Simulation summary

La2Lu4IrTe2 (Amm2, No. 38) | MACE-MPA-0 (machine-learned potential) | volume: 27.8 Å³/atom
Ca4SnTe5 (I4/mmm, No. 139) | r2SCAN meta-GGA | volume: 32.6 Å³/atom
BaS2O (Aea2, No. 41) | HSE06 hybrid DFT | volume: 27.1 Å³/atom
Zr3CuN (Cmcm, No. 63) | HSE06 hybrid DFT | volume: 16.5 Å³/atom